Al₅NiRh₂Ru₂, (110)-cut slab, ca. 8 Å thick, outermost ruthenium exchanged for platinum by vdW-DF3-opt1 → WF 5.07 eV
Ge₂MnNiY(100) surface in I-4m2, film thickness 6.0 Å by PBEsol → WF 4.09 eV
MoNNb(101) surface in P4/nmm, film thickness 11.4 Å by optB88-vdW → WF 4.66 eV
CoSiZr(100) surface in Pnma, film thickness 9.6 Å by HSE06 → WF 4.80 eV
CrW(001) surface in P4/nmm, film thickness 18.0 Å by r2SCAN+rVV10 → WF 4.42 eV
C₄HfMoTi₂(010) surface in C2/m, film thickness 4.6 Å by HSE06 → WF 3.98 eV
AgAlZr₂(100) surface in I4/mmm, film thickness 8.6 Å by r2SCAN → WF 3.82 eV
TiMoAl2 in Imm2, (010) surface, 6.3 Å film by r2SCAN+D3(BJ)-ATM → WF 4.38 eV
BiInSn(110) surface in F-43m, film thickness 10.3 Å by LDA → WF 4.17 eV
N₅Nb₂TiZr₂(110) surface in I4mm, film thickness 6.6 Å by HSE12s (remark: doubtful: the cell's symmetry or starting geometry may have kept it from a lower structure) → WF 2.34 eV
Hf4TiC5, (100) film, about 7 Å thick ({310} on the underlying cubic axes), with Si for the outermost C by HSE06 → WF 3.73 eV
CrV₅W₄(110) surface in P4/mmm, film thickness 6.4 Å by r2SCAN → WF 4.94 eV
IrLa(10-10) surface in P6₃/mmc, film thickness 3.8 Å by r2SCAN → WF 2.15 eV
AlCaPt₂Si(100) surface in P4/nmm, film thickness 16.5 Å by r2SCAN+SOC → WF 3.89 eV
Au₂EuGe₂(100) surface in I4/mmm, film thickness 8.8 Å by r2SCAN → WF 4.24 eV
AsFeMn(10-10) surface in P-62m, film thickness 10.7 Å by HSE06 → WF 4.27 eV